Simulation summary

WPd12 [#204] by hybrid DFT (HSE06) -> density of states within about 0.4 eV of the Fermi level 0.679 states/eV per atom, shear modulus (Hill average) 52.31 GPa, Young's modulus (Hill average) 141.7 GPa, elastic constant C11 250.5 GPa, elastic constant C12 118.7 GPa, elastic constant C44 44.79 GPa
Cd2Zn2SSe3 [#160] by MS-PBEl (remark: doubtful: it includes the strain energy of another functional's geometry) -> formation energy -0.58 eV/atom
Sn3Ge2SiN8 [#160] by hybrid DFT (HSE06) -> electron effective mass 0.24 m_e
CsGeO6Br [P312], on the lattice of CsGeO6I by LC-ωPBE -> calculated band gap 8.50 eV
AuAlS2 [#84] by DFT-PBEsol (remark: doubtful: it relaxed to a cell whose proportions differ from the given one's by over 8%) -> hole mass (harmonic mean over directions) 0.734 m_e, shear modulus (Hill average) 7.87 GPa, Young's modulus (Hill average) 19.58 GPa, elastic constant C11 15.45 GPa, elastic constant C12 3.49 GPa
RbNiO6I [#149], at a pressure of 4.5 GPa by DD-RSH-CAM -> onset of strong absorption (10 per μm) 5.002 eV, reflectance at 589 nm 10.52 %, refractive index at 589 nm 1.960, extinction coefficient at 589 nm 0.000, refractive index at 193 nm 1.435, extinction coefficient at 193 nm 1.104
Ta3Nb5N8 [#187], P-6m2-type order, 19% pairs of dissimilar atoms by MACE-MPA-0 (machine-learned potential) -> formation energy -1.09 eV/atom
V4Mo3Mn [#123] by DFT-PBEsol -> formation energy -0.14 eV/atom
InTaP2O8 [#12] by DFT-PBEsol -> calculated band gap 2.50 eV
SrIn2As2 [#166] by r²SCAN+rVV10 (remark: doubtful: it includes the strain energy of another functional's geometry) -> formation energy -0.79 eV/atom
Mg2Cd5Te7 [#160], +1.5% equibiaxial strain in (0001) by PET-MAD-S 1.6 (machine-learned potential) -> volume 35.3 Å³/atom
V2MoSi2 [#127] by DFT (r2SCAN) -> formation energy -0.46 eV/atom
ScTaMoIr [#216] by PBEsol+DMFT -> largest lasting moment of a d shell in the paramagnet 0.217 μB, largest instantaneous moment of a d shell 1.702 μB, mass enhancement of the quasiparticles 1.097
W3Pt [#223] by DFT-PBEsol -> bulk modulus 320 GPa
cubic double perovskite strontium aluminum niobate, +3% equibiaxial strain in (001) by DFT-PBEsol -> volume 12.2 Å³/atom
CsKAu2Cl8 [#5], sheared by +4.5% between the [010] and [001] axes by WC (remark: doubtful) -> electron effective mass 7.13 m_e
Ti3FeTe6 [#148] by AM05 (remark: doubtful: it includes the strain energy of another functional's geometry) -> formation energy -0.58 eV/atom
CrRu5 [P-62m] by DFT (LDA) -> density of states within about 0.2 eV of the Fermi level 0.873 states/eV per atom
body-centered cubic metallic lead, uniaxial ε_[001] = +1%, ε⊥ = 0 by DFT (LDA) -> density of states within about 0.2 eV of the Fermi level 0.563 states/eV per atom, mean Fermi velocity 13.64 10⁵ m/s, energy relative to the unstrained cell 0.251 meV/atom, uniaxial stress, positive in tension 0.324 GPa
Sn3GeN2 [#194] by DFT (r2SCAN) -> density 7.427 g/cm³, mean distance to the nearest neighbour 2.513 Å, lattice constant a 3.284 Å, lattice constant c 21.86 Å, mean distance from the Sn site to its first shell of neighbours 2.433 Å
AuCl3 (gold trichloride) [#14], +1% equibiaxial strain in (001) by GW (G0W0@r²SCAN) -> calculated band gap 3.65 eV
SiSeO [#144] by DFT-PBEsol -> electron effective mass 0.41 m_e
Y2W [#139], at a pressure of 2 GPa by r²SCAN+SOC -> calculated band gap 0.00 eV
Mn2Co3PtNi2 [#25] by DFT (r2SCAN) -> bulk modulus 184 GPa